Simulation summary

With r2SCAN+SOC, we obtain for Al₂TaTi [#12] (remark: doubtful: it includes the strain energy of another functional's geometry) a ΔH_f of -0.4 eV atom⁻¹. With LDA, we obtain for Ti3NbO8 [P2/m] (remark: doubtful: it includes the strain energy of another functional's geometry) a ΔH_f of -3.3 eV atom⁻¹. Calculations on cubic perovskite lanthanum aluminate with PBEsol (remark: doubtful: it includes the strain energy of another functional's geometry) yield a ΔH_f of -3.4 eV atom⁻¹. As measured, La2Al2O6 (R-3c) has a formation enthalpy of -3588 kJ/mol (298 K). Calculations on AgBGe [#194] with PBEsol yield a ΔH_f of 0.5 eV atom⁻¹. With PBEsol, we obtain for ZnCNi₃ [#221] (remark: doubtful: it includes the strain energy of another functional's geometry) a ΔH_f of -0.1 eV atom⁻¹. With MACE-MPA-0+D3(BJ) (machine-learned potential), we obtain for TlGaCu₂S₄ [#82] a ΔH_f of -0.5 eV atom⁻¹. With MACE-MPA-0 (machine-learned potential), we obtain for BiAg₂AsO₆ [#146] (remark: doubtful: it relaxed to a cell whose proportions differ from the given one's by over 8%) a ΔH_f of -0.9 eV atom⁻¹. With PBEsol, we obtain for Fe₂BaS₄ [#182] a ΔH_f of -0.9 eV atom⁻¹. With PBEsol, we obtain for Pb₂Ag₅O₆ [#162] (remark: doubtful: it includes the strain energy of another functional's geometry) a ΔH_f of -0.5 eV atom⁻¹. With LDA, we obtain for ordered HgSe₀.₇₅Te₀.₂₅ [#156] a ΔH_f of -0.2 eV atom⁻¹. With revTPSS, we obtain for NbTa5C6 [P-3m1] (remark: doubtful: it includes the strain energy of another functional's geometry) a ΔH_f of -0.7 eV atom⁻¹. Calculations on Al₆Ga₃Co₂Ca [#191] with PBE yield a ΔH_f of -0.3 eV atom⁻¹. Calculations on rutile vanadium dioxide with RPBE yield a ΔH_f of -2.2 eV atom⁻¹. Experiment gives VO2 (P42/mnm) a formation enthalpy of -713 kJ/mol (tetragonal). Calculations on NbLaBa₂O₆ [#25] with SevenNet-0 (machine-learned potential) yield a ΔH_f of -2.9 eV atom⁻¹. With MACE-MPA-0 (machine-learned potential), we obtain for PtCoRuSi₆ [#65] a ΔH_f of -0.4 eV atom⁻¹. Calculations on LiCo4PBi2 [P4/mmm] with MACE-MPA-0 (machine-learned potential) yield a ΔH_f of 0.0 eV atom⁻¹.